crystal & case & theory & remark & result \\
\hline
Ba- and O-deficient BaTiO$_3$ perovskite (1 V_Ba and 1 V_O in 8 formula units) & most stable configuration found, fully relaxed cell & HSE06 on r2SCAN+rVV10 geometries & not checked against measurements & energy relative to 0.875 perovskite BaTiO3 + 0.125 rutile TiO2 331.6 meV per formula unit \\
vacancy-compensated Gd-doped Pca2₁ Hf$_{0.5}$Zr$_{0.5}$O$_2$, Gd on 6.25% of cation sites and vacancies on 1.56% of O sites & (001) thin film, +1% epitaxial strain, one Hf$_{15}$Zr$_{15}$Gd$_2$O$_{63}$ SQS supercell, lowest unconstrained path found for ferroelectric switching of 32 f.u. & HSE06 on r2SCAN+rVV10 geometries & the saddle is unconfirmed; 4f levels left out & theoretical bandgap (at the transition state) 5.11 eV \\
amorphous In-Ga-Zn oxide (In:Ga:Zn = 3:1:2) & In atom (bonded to 5 O and 1 H; to 5 O without the defect; 2.22 Å from the defect) at an O vacancy holding two H (charge +2; as one H on metal and a hydroxyl; the missing O was bonded to 4 In; nearest metals In at 2.0 Å, In at 2.2 Å, In at 2.3 Å, In at 2.5 Å and Ga at 3.5 Å) & HSE06 on r2SCAN geometries & such values missed their lab check, which had only other elements; a learned potential made the glass; includes a lasting rearrangement of the glass & ¹¹⁵In NQCC (C_Q) 227 MHz \\
amorphous mixed oxide of indium, gallium and zinc in the atomic proportions 1:2:1 & Ga atom (bonded to 4 O; 3.37 Å from the defect) at an O vacancy (charge 0; the missing O was bonded to 3 Ga; nearest metals Ga at 1.5 Å, Ga at 1.7 Å, Ga at 2.6 Å, Ga at 3.4 Å and Zn at 3.4 Å) & HSE06 on r2SCAN geometries & such values missed their lab check; a learned potential made the glass & ⁷¹Ga NMR quadrupolar coupling parameter C_Q -19.3 MHz \\
gaseous Ga(iPr) & name: isopropylgallium & ωB97X-D3(BJ) & - & Hirshfeld charge on Ga 0.23 e; isopropyl Hirshfeld charge -0.23 e \\
gaseous SiCl2(OSiH3)⁺ & singlet, cation of: dichloro(siloxo)silicon & ωB97X-D3(BJ) & - & Si–Cl distance (center to ligand) 1.949 Å; Si–O distance (center to ligand) 1.535 Å; Cl-Si-Cl angle (at the central atom) 118 degrees; Cl-Si-O angle (at the central atom) 121 degrees \\
amorphous SiO$_2$ with 4.1 OH per 100 Å² of surface & reaction O-[C3H9Si]* + TaCl5 → O-TaCl4* + [C3H9Si]Cl at a full inhibitor layer of (dimethylamino)trimethylsilane (bound by SiMe3(NMe2) + H* → SiC3H9* + C2H7N; 2.8 per nm²), less one molecule per cell,, supercell area 1.45 nm², p$_{gas}$ = 10 Pa & transition-state theory on HSE06-D3(BJ)//r2SCAN+rVV10 & not checked against measurements; one patch of a glass that a learned potential made; the slab has a lower form; with estimated vibrations & log10 of the net rate per site in s⁻¹ at 250 °C, ignoring competing reactions -9.3; log10 of the net rate per site in s⁻¹ at 400 °C, ignoring competing reactions -7.3; log10 of the net rate per site in s⁻¹ at 550 °C, ignoring competing reactions -6.1 \\
Cu/Cu(111), single adatom at an A-type step with alternating Cu and Al edge atoms & - & transition-state theory on r2SCAN+rVV10 & this method missed its lab check on barriers; the added element's arrangement is assumed; only a scale, as the barrier is under 3 kT & terrace hopping rate per path at 25 °C 1.8e+11 s⁻¹; terrace hopping rate per path at 100 °C 3e+11 s⁻¹; terrace hopping rate per path at 250 °C 5.1e+11 s⁻¹; terrace hopping rate per path at 400 °C 6.9e+11 s⁻¹ \\
gaseous OsS2 & name: osmium disulfide & PBE0-D3(BJ)//ωB97X-D3(BJ) & not checked against measurements & IE_v 8.76 eV; adiabatic ionisation potential (AIP) 8.67 eV; EA (vertical) 2.51 eV; adiabatic EA 2.84 eV \\
monoclinic zirconium dioxide & Si$_{Zr}$ & r2SCAN with HSE06 band edges & a further charge may be stable & maximum stable charge state, q$_{max}$ 0.00 e; lowest stable defect charge state -2 e \\
clean (100) surface of TiN & (1-ethyl-1,4-cyclohexadiene)(ethylbenzene)ruthenium adsorbed on a full inhibitor layer of bis(dimethylamino)dimethylsilane (bound by SiMe2(NMe2)2 → SiC4H12N* + C2H6N*; 1.1 per nm²), supercell area 1.78 nm², p$_{gas}$ = 10 Pa & transition-state theory on optB88-vdW//r2SCAN+rVV10 & not checked against measurements; its electronic state is in doubt; with estimated vibrations & base-10 logarithm of the equilibrium fractional coverage of the intact adsorbate at 250 °C, without reactions -6.7 \\
slab model of the antipolar orthorhombic Pbca Hf$_{0.5}$Zr$_{0.5}$O$_2$ (001) surface (free-standing, 6 cation layers) & bare slab biaxially strained by -3%, Hf and Zr on alternating cation planes, indices based on a 10.0 × 5.2 × 5.1 Å unit cell & one-shot HSE06 on r2SCAN+rVV10 orbitals and geometries & not checked against measurements; the k-mesh can miss a band edge & depth of the bulk conduction band minimum below the mean vacuum level of the two faces 2.20 eV \\